Computed values

r2SCAN with spin–orbit coupling run on RbY(NH2)4 [C2/c] finished: SOC-induced valence-band spin splitting = 0.00 meV, valence-band linear Rashba/Dresselhaus spin-splitting coefficient = 0.00 eV Å, spin splitting of the conduction band = 0.00 meV, conduction band spin splitting parameter αc = 0.00 eV Å
r2SCAN with spin–orbit coupling run on lithium calcium indium nitride LiCaInN2 [P21/c] finished: SOC-induced valence-band spin splitting = 0.00 meV, valence-band linear Rashba/Dresselhaus spin-splitting coefficient = 0.00 eV Å, spin splitting of the conduction band = 0.00 meV, conduction band spin splitting parameter αc = 0.00 eV Å
r2SCAN with spin–orbit coupling run on sodium lithium yttrium chloride NaLiYCl5 [C2/c] finished: SOC-induced valence-band spin splitting = 0.00 meV, valence-band linear Rashba/Dresselhaus spin-splitting coefficient = 0.00 eV Å, spin splitting of the conduction band = 0.00 meV, conduction band spin splitting parameter αc = 0.00 eV Å
r2SCAN with spin–orbit coupling run on lithium indium thorium bromide LiInThBr6 [P-31c] finished: SOC-induced valence-band spin splitting = 0.00 meV, valence-band linear Rashba/Dresselhaus spin-splitting coefficient = 0.00 eV Å, spin splitting of the conduction band = 0.00 meV, conduction band spin splitting parameter αc = 0.00 eV Å